DFT results

crystal & space group & case & method & remark & result \\
\hline
Ag₂W₂O₇ & #2 & tungsten vacancy (V_W), 2i site at (0.23, 0.25, 0.72), in equilibrium with the host's decomposition products & r2SCAN with HSE06 band edges & - & defect formation energy at the valence band maximum (q = -1) 5.40 eV; defect formation energy at the valence band maximum (q = -2) 6.14 eV; defect formation energy at the valence band maximum (q = -3) 8.74 eV; defect formation energy at the valence band maximum (q = -5) 13.90 eV \\
ZnTaO3F & P-1 & W on Ta's site, in the growth that favours it most & r2SCAN with HSE06 band edges & - & defect formation energy at the valence band maximum (q = +1) -3.38 eV; defect formation energy at the valence band maximum (q = 0) 0.88 eV; defect formation energy at the valence band maximum (q = -1) 5.97 eV; defect formation energy at the valence band maximum (q = -2) 11.99 eV; defect formation energy at the valence band maximum (q = -3) 17.53 eV \\
Ba2HfO4 & I4/mmm & La on Ba's site, in the growth that favours it most & r2SCAN with HSE06 band edges & further charges may be stable & defect formation energy at the valence band maximum (q = +1) -3.31 eV \\
K2NiF4-type Sr₂TiO₄ & - & interstitial strontium (Srᵢ), optimal growth conditions for forming the defect & r2SCAN with HSE06 band edges & further charges may be stable & defect formation energy at the valence band maximum (q = +1) 0.37 eV \\